Compound & Symmetry & Theory & Width of the hyperbolic frequency range [eV] & avg. Im ε_inter for λ from 800 to 2500 nm \\
\hline
La5ZnTe4 & I4/m & r2SCAN+rVV10 & 0.00 & 26 \\
RhZn2Ge2 & C2/m & r²SCAN & 0.00 & 43 \\
Ta5Nb & Cmmm & r²SCAN & 0.00 & 13 \\
CaAu6In2 & C2/m & r²SCAN & 0.00 & 53 \\
MnNi3Al2 & P-3m1 & r²SCAN & 0.00 & 41 \\
La4AuGa3 & Pmm2 & r²SCAN & 0.00 & 33 \\
CoNiZnAl & P4mm & r²SCAN & 0.00 & 31 \\
La2Pt4Ga3As & P-4m2 & r²SCAN & 0.00 & 40 \\
CaAuZn11 & C2/m & r²SCAN & 0.00 & 56 \\
Sc2NbCu & P4/mmm & r²SCAN & 0.00 & 44 \\
ordered Mg0.5Zn1.5Hf & P4/mmm & r²SCAN & 0.00 & 36 \\
Y6Bi3Sb2Te & C2/m & r2SCAN+rVV10 & 0.00 & 4.2 \\
DyCuGe & P63mc & r²SCAN & 0.07 & 18 \\
Au2PoS & Cm & r2SCAN+rVV10 & 0.02 & 9.8 \\
Bi & Pmmn & r2SCAN+rVV10 & 0.08 & 69 \\
TiNb2 & C2/m & r²SCAN & 0.00 & 66 \\
La2Cu3Si5 & Ibam & r²SCAN & 0.00 & 40 \\
α-Ti & P6_3/mmc & r²SCAN & 0.00 & 38 \\
PdPtSi & P-62m & r²SCAN & 0.03 & 20 \\
La2AgAu3In4 & P-4m2 & r²SCAN & 0.00 & 27 \\
Na4Pt3 & P6/mmm & r²SCAN & 0.35 & 20 \\
YMg5Au2 & Immm & r²SCAN & 0.00 & 37 \\
ordered CaIrIn1.5Al0.5 & Cm & r²SCAN & 0.00 & 28 \\